Computed values

compound	symmetry	functional	volume [Å³/atom]
CoSnF₇	Cmcm	r2SCAN	13